First-principles data

| crystal | symmetry | system | theory | remark | result |
|---|---|---|---|---|---|
| I6 Sn1 Zr1 | R-3 | - | HSE06 | - | volume 42 Å³/atom |
| Ag2 As3 Cu1 Sr3 | R32 | (10-10) biaxial strain, ε = -3% | r2SCAN | - | density of states within about 0.2 eV of the Fermi level 0.121 states/eV per atom; energy relative to the unstrained cell 17.04 meV/atom; mean in-plane stress, positive in tension -3.952 GPa |
| cobalt disilicide (CoSi<sub>2</sub>) | I4/mcm | - | OFR2 | - | density of states within about 0.2 eV of the Fermi level 0.340 states/eV per atom |
| C1 Pb1 Si6 | P-42m | - | MACE-MPA-0 (machine-learned potential) | doubtful: it relaxed to a cell whose proportions differ from the given one's by over 8% | elastic constant C44 24.28 GPa; Poisson's ratio (Hill average) 0.379; longitudinal speed of sound in a polycrystal 4.979 km/s; transverse speed of sound in a polycrystal 2.200 km/s; elastic Debye temperature 276.5 K |